Computed values

[r2SCAN+rVV10] bulk AlF3 in R-3c, etch reaction AlF3(s) + 3 HNMe2(g) → Al(NMe2)3(g) + 3 HF(g): overall energy of reaction per atom etched = 6.61 eV
[ωB97M-V//r2SCAN+rVV10] surface-fluorinated bixbyite In2O3(111) (F coverage: 3.4 atoms/nm²), reaction In* + 3 F* + 3 Hhfac(g) → In vacancy + In(hfac)3(g) + 3 HF(g) at a top In atom (originally bonded to 3 O and 3 F), 1.78 nm² cell (remark: r2SCAN+rVV10 missed its lab check on which materials etch): overall energy of reaction per atom etched = 4.62 eV
[RPBE//r2SCAN+rVV10] bulk solid NiCl2 in R-3m, etch reaction NiCl2(s) + 2 Htfac(g) → Ni(tfac)2(g) + 2 HCl(g) (tfac = trifluoroacetylacetonate) (remark: only r2SCAN+rVV10 has a lab check's verdict; another spin state is close in energy): overall energy of reaction per atom etched = 0.55 eV
[ωB97M-V//r2SCAN+rVV10] 5-fold site on the GaF3(01-12) surface, reaction Ga* + 3 F* + CH3OH(g) → Ga vacancy + GaF2(OCH3)(g) + HF(g) at a top Ga atom (originally bonded to 5 F), 2.01 nm² cell (remark: r2SCAN+rVV10 missed its lab check on which materials etch): overall energy of reaction per atom etched = 4.75 eV